Relaxed structures from a DFT study of MgCp2 adsorbed on bare Al(111)

They can include metastable forms and reference structures, such as a clean host or a free molecule. Learned potentials proposed many of the starting structures, and made any amorphous part.

A slab (Al64C10H10Mg), relaxed in r2SCAN+rVV10 with the first 32 atoms held:
85
Lattice="11.281 0 0 -5.6405 9.7697 0 0 0 28" pbc="T T F"
Al 0 1.628 5
Al 2.82 1.628 5
Al 5.641 1.628 5
Al 8.461 1.628 5
Al -1.41 4.071 5
Al 1.41 4.071 5
Al 4.23 4.071 5
Al 7.051 4.071 5
Al -2.82 6.513 5
Al 0 6.513 5
Al 2.82 6.513 5
Al 5.641 6.513 5
Al -4.23 8.956 5
Al -1.41 8.956 5
Al 1.41 8.956 5
Al 4.23 8.956 5
Al 1.41 0.814 7.303
Al 4.23 0.814 7.303
Al 7.051 0.814 7.303
Al 9.871 0.814 7.303
Al 0 3.257 7.303
Al 2.82 3.257 7.303
Al 5.641 3.257 7.303
Al 8.461 3.257 7.303
Al -1.41 5.699 7.303
Al 1.41 5.699 7.303
Al 4.23 5.699 7.303
Al 7.051 5.699 7.303
Al -2.82 8.141 7.303
Al 0 8.141 7.303
Al 2.82 8.141 7.303
Al 5.641 8.141 7.303
Al 2.802 0.012 9.621
Al 5.626 0.011 9.602
Al 8.454 0.009 9.615
Al 11.269 0.011 9.634
Al 9.862 2.45 9.625
Al 1.397 2.45 9.633
Al 4.211 2.457 9.624
Al 7.039 2.456 9.615
Al -0.01 4.889 9.616
Al 2.81 4.89 9.628
Al 5.625 4.896 9.628
Al 8.445 4.891 9.615
Al -1.425 7.337 9.602
Al 1.403 7.333 9.605
Al 4.223 7.337 9.629
Al 7.03 7.34 9.625
Al 5.619 1.649 11.921
Al 8.441 1.643 11.942
Al -1.429 4.087 11.943
Al 7.03 4.086 11.95
Al -2.845 6.526 11.919
Al -0.018 6.528 11.924
Al 2.808 6.523 11.944
Al -1.428 8.97 11.929
Al 1.392 8.97 11.922
Al -0.018 1.643 11.969
Al 2.803 1.644 11.967
Al 1.394 4.086 11.964
Al 4.212 4.086 11.97
Al 5.621 6.527 11.971
Al -4.248 8.969 11.971
Al 4.212 8.968 11.966
H 6.356 0.542 15.233
H 0.592 5.961 15.248
H -1.942 6.864 15.234
C 0.287 6.998 15.249
C -1.05 7.474 15.246
C 1.154 8.123 15.249
H 2.234 8.093 15.245
C -1.01 8.893 15.238
C 0.352 9.294 15.244
H -1.867 9.553 15.23
Mg -0.059 8.162 17.245
H 4.203 0.232 19.219
H 6.89 0.275 19.228
H -0.029 5.887 19.247
C -0.046 6.967 19.227
H -2.228 7.433 19.231
H 2.121 7.502 19.245
C -1.206 7.782 19.218
C 1.089 7.819 19.226
C -0.789 9.138 19.212
C 0.629 9.161 19.217

A slab (Al64C10H10Mg), relaxed in r2SCAN+rVV10 with the first 32 atoms held:
85
Lattice="11.281 0 0 -5.6405 9.7697 0 0 0 28" pbc="T T F"
Al 0 1.628 5
Al 2.82 1.628 5
Al 5.641 1.628 5
Al 8.461 1.628 5
Al -1.41 4.071 5
Al 1.41 4.071 5
Al 4.23 4.071 5
Al 7.051 4.071 5
Al -2.82 6.513 5
Al 0 6.513 5
Al 2.82 6.513 5
Al 5.641 6.513 5
Al -4.23 8.956 5
Al -1.41 8.956 5
Al 1.41 8.956 5
Al 4.23 8.956 5
Al 1.41 0.814 7.303
Al 4.23 0.814 7.303
Al 7.051 0.814 7.303
Al 9.871 0.814 7.303
Al 0 3.257 7.303
Al 2.82 3.257 7.303
Al 5.641 3.257 7.303
Al 8.461 3.257 7.303
Al -1.41 5.699 7.303
Al 1.41 5.699 7.303
Al 4.23 5.699 7.303
Al 7.051 5.699 7.303
Al -2.82 8.141 7.303
Al 0 8.141 7.303
Al 2.82 8.141 7.303
Al 5.641 8.141 7.303
Al 2.81 0.007 9.633
Al 5.623 0.009 9.624
Al 8.447 0.008 9.604
Al 11.275 0.006 9.614
Al 1.402 2.446 9.625
Al 4.218 2.446 9.633
Al 7.033 2.453 9.626
Al 9.86 2.452 9.617
Al -0.015 4.889 9.617
Al 2.811 4.886 9.614
Al 5.632 4.886 9.627
Al 8.447 4.892 9.629
Al -1.428 7.336 9.626
Al 1.395 7.334 9.604
Al 4.224 7.33 9.604
Al 7.045 7.333 9.627
Al -0.018 1.635 11.943
Al 8.442 1.642 11.925
Al 1.394 4.08 11.942
Al -0.023 6.52 11.926
Al 2.805 6.521 11.921
Al 5.632 6.517 11.938
Al 1.394 8.964 11.932
Al 4.214 8.963 11.923
Al 2.805 1.636 11.967
Al 5.625 1.636 11.972
Al -1.428 4.079 11.953
Al 4.216 4.079 11.961
Al 7.034 4.079 11.971
Al -2.836 6.521 11.971
Al -4.246 8.961 11.96
Al -1.427 8.963 11.97
H 4.051 6.159 15.203
H 1.372 6.389 15.237
C 3.494 7.085 15.227
C 2.08 7.206 15.248
C 4.047 8.393 15.237
H 5.1 8.637 15.223
H 8.708 0.629 15.266
C 1.758 8.589 15.267
H 0.763 9.01 15.28
C 2.974 9.322 15.265
Mg 2.899 8.088 17.248
H 2.052 5.938 19.209
H 4.669 6.548 19.167
C 2.472 6.933 19.208
C 3.853 7.255 19.186
C 1.739 8.146 19.249
C 3.974 8.668 19.214
H 4.899 9.225 19.22
H 8.063 0.501 19.295
H 0.663 8.238 19.288
C 2.667 9.219 19.252

A slab (Al64C10H10Mg), relaxed in r2SCAN+rVV10 with the first 32 atoms held:
85
Lattice="11.281 0 0 -5.6405 9.7697 0 0 0 28" pbc="T T F"
Al 0 1.628 5
Al 2.82 1.628 5
Al 5.641 1.628 5
Al 8.461 1.628 5
Al -1.41 4.071 5
Al 1.41 4.071 5
Al 4.23 4.071 5
Al 7.051 4.071 5
Al -2.82 6.513 5
Al 0 6.513 5
Al 2.82 6.513 5
Al 5.641 6.513 5
Al -4.23 8.956 5
Al -1.41 8.956 5
Al 1.41 8.956 5
Al 4.23 8.956 5
Al 1.41 0.814 7.303
Al 4.23 0.814 7.303
Al 7.051 0.814 7.303
Al 9.871 0.814 7.303
Al 0 3.257 7.303
Al 2.82 3.257 7.303
Al 5.641 3.257 7.303
Al 8.461 3.257 7.303
Al -1.41 5.699 7.303
Al 1.41 5.699 7.303
Al 4.23 5.699 7.303
Al 7.051 5.699 7.303
Al -2.82 8.141 7.303
Al 0 8.141 7.303
Al 2.82 8.141 7.303
Al 5.641 8.141 7.303
Al 2.815 0 9.638
Al 8.449 0.001 9.616
Al 11.276 0.005 9.621
Al 1.402 2.439 9.599
Al 4.222 2.427 9.613
Al 7.037 2.439 9.628
Al 9.867 2.444 9.61
Al -0.009 4.924 9.61
Al 2.809 4.891 9.586
Al 5.633 4.892 9.601
Al 8.447 4.892 9.606
Al -4.24 7.344 9.611
Al -1.397 7.331 9.646
Al 1.371 7.333 9.63
Al 4.219 7.341 9.601
Al 5.618 0.011 9.671
Al -0.004 1.635 11.932
Al 2.797 1.637 11.929
Al 8.46 1.637 11.945
Al -1.424 4.09 11.894
Al 1.4 4.083 11.863
Al 4.217 4.073 11.87
Al 7.036 4.075 11.945
Al -2.842 6.52 11.907
Al 2.81 6.514 11.881
Al 5.624 6.52 11.923
Al 1.397 8.971 11.944
Al 4.223 8.965 11.941
Al 5.643 1.636 12.017
Al -4.242 8.965 11.966
Al -1.428 8.967 12
Al -0.01 6.542 12.369
H 0.478 5.361 14.519
Mg 4.412 0.608 14.638
C 0.114 6.383 14.587
H 2.136 2.757 14.734
H 4.647 3.727 14.806
H -2.076 6.056 14.945
H 2.033 7.509 14.883
C -1.213 6.702 15.032
C 0.958 7.474 14.99
C 2.947 2.385 15.343
C 4.264 2.9 15.386
C -1.187 7.951 15.628
C 0.168 8.434 15.604
H -2.032 8.417 16.119
H 0.548 9.322 16.095
C 2.859 1.327 16.284
C 4.994 2.16 16.348
H 1.972 0.751 16.506
H 6.023 2.329 16.63
C 4.119 1.199 16.913
H 4.373 0.491 17.689

A slab (Al64C10H10Mg), relaxed in rev-vdW-DF2 with the first 32 atoms held:
85
Lattice="11.4311 0 0 -5.7155 9.8996 0 0 0 28.3724" pbc="T T F"
Al 0 1.65 5.066
Al 2.857 1.65 5.066
Al 5.716 1.65 5.066
Al 8.573 1.65 5.066
Al -1.429 4.125 5.066
Al 1.429 4.125 5.066
Al 4.286 4.125 5.066
Al 7.145 4.125 5.066
Al -2.857 6.6 5.066
Al 0 6.6 5.066
Al 2.857 6.6 5.066
Al 5.716 6.6 5.066
Al -4.286 9.075 5.066
Al -1.429 9.075 5.066
Al 1.429 9.075 5.066
Al 4.286 9.075 5.066
Al 1.429 0.825 7.4
Al 4.286 0.825 7.4
Al 7.145 0.825 7.4
Al 10.002 0.825 7.4
Al 0 3.3 7.4
Al 2.858 3.3 7.4
Al 5.716 3.3 7.4
Al 8.573 3.3 7.4
Al -1.429 5.775 7.4
Al 1.429 5.775 7.4
Al 4.286 5.775 7.4
Al 7.145 5.775 7.4
Al -2.857 8.249 7.4
Al 0 8.249 7.4
Al 2.858 8.249 7.4
Al 5.716 8.249 7.4
Al 2.859 0 9.749
Al 7.155 2.475 9.743
Al -2.853 4.94 9.743
Al 0.014 4.936 9.744
Al -1.423 7.42 9.723
Al 1.448 7.414 9.73
Al 0.007 9.896 9.723
Al 2.876 9.894 9.745
Al -1.415 2.466 9.761
Al 1.437 2.468 9.77
Al 4.287 2.477 9.755
Al 2.871 4.938 9.763
Al 5.72 4.947 9.759
Al 4.304 7.419 9.762
Al 7.143 7.423 9.755
Al -5.706 9.896 9.77
Al 2.881 1.637 12.145
Al 5.733 1.646 12.075
Al 8.591 1.637 12.117
Al -1.409 4.115 12.115
Al 1.452 4.115 12.145
Al 4.307 4.114 12.147
Al 7.163 4.114 12.12
Al -2.846 6.587 12.077
Al 0.02 6.589 12.078
Al 2.887 6.584 12.116
Al 5.735 6.587 12.147
Al -4.266 9.061 12.142
Al -1.408 9.062 12.087
Al 1.448 9.062 12.083
Al 4.307 9.06 12.145
Al 0.022 1.637 12.152
H 5.857 0.679 15.311
H 1.175 6.326 15.347
H -1.522 6.53 15.308
C 0.603 7.252 15.342
C -0.817 7.36 15.323
C 1.145 8.572 15.342
C -1.154 8.745 15.306
H -2.161 9.159 15.293
C 0.059 9.493 15.326
H 2.203 8.828 15.352
Mg -0.064 8.293 17.341
H 4.654 0.497 19.306
H -0.561 6.054 19.347
C -0.345 7.12 19.328
H -2.389 8.043 19.295
C -1.308 8.168 19.301
C 0.786 9.126 19.337
C -0.609 9.408 19.307
H 1.896 7.177 19.39
C 0.949 7.712 19.35
H 1.587 9.861 19.365

A slab (Al64C10H10Mg), relaxed in vdW-DF2 with the first 32 atoms held:
85
Lattice="11.5698 0 0 -5.7849 10.0198 0 0 0 28.7168" pbc="T T F"
Al 0 1.67 5.128
Al 2.892 1.67 5.128
Al 5.785 1.67 5.128
Al 8.678 1.67 5.128
Al -1.446 4.175 5.128
Al 1.446 4.175 5.128
Al 4.338 4.175 5.128
Al 7.231 4.175 5.128
Al -2.892 6.68 5.128
Al 0 6.68 5.128
Al 2.892 6.68 5.128
Al 5.785 6.68 5.128
Al -4.338 9.185 5.128
Al -1.446 9.185 5.128
Al 1.446 9.185 5.128
Al 4.338 9.185 5.128
Al 1.446 0.835 7.49
Al 4.338 0.835 7.49
Al 7.231 0.835 7.49
Al 10.124 0.835 7.49
Al 0 3.34 7.49
Al 2.892 3.34 7.49
Al 5.785 3.34 7.49
Al 8.678 3.34 7.49
Al -1.446 5.845 7.49
Al 1.446 5.845 7.49
Al 4.338 5.845 7.49
Al 7.231 5.845 7.49
Al -2.892 8.349 7.49
Al 0 8.349 7.49
Al 2.892 8.349 7.49
Al 5.785 8.349 7.49
Al -1.431 7.501 9.838
Al 1.482 7.494 9.835
Al 0.02 10.014 9.837
Al -1.418 2.489 9.879
Al 1.472 2.488 9.894
Al 4.357 2.497 9.882
Al 7.255 2.498 9.866
Al -2.874 4.994 9.867
Al 0.028 4.984 9.858
Al 2.926 4.986 9.88
Al 5.808 4.997 9.883
Al -4.322 7.504 9.883
Al 4.377 7.498 9.88
Al -5.757 10.006 9.894
Al -2.879 10.012 9.875
Al 2.929 10.008 9.857
Al 0.042 6.657 12.21
Al -1.402 9.16 12.226
Al 1.487 9.161 12.209
Al 0.041 1.647 12.317
Al 2.938 1.645 12.319
Al 5.825 1.65 12.253
Al 8.713 1.647 12.27
Al -1.407 4.156 12.272
Al 1.49 4.154 12.303
Al 4.382 4.151 12.317
Al 7.271 4.153 12.285
Al -2.854 6.656 12.255
Al 2.94 6.653 12.264
Al 5.828 6.655 12.318
Al -4.294 9.158 12.32
Al 4.379 9.157 12.302
H 6.57 0.435 15.804
H 1.157 6.104 15.797
H -1.472 6.718 15.812
C 0.737 7.099 15.818
C -0.655 7.424 15.827
C 1.475 8.323 15.815
H 2.552 8.415 15.791
C -0.776 8.848 15.828
H -1.701 9.406 15.821
C 0.54 9.403 15.823
Mg 0.278 8.216 17.854
H 4.871 0.141 19.903
H 0.128 5.924 19.885
C 0.206 7 19.866
H 2.419 7.345 19.87
H -1.932 7.664 19.906
C 1.42 7.753 19.858
C -0.885 7.921 19.877
C 1.079 9.139 19.864
C -0.345 9.244 19.876
H 1.775 9.964 19.881
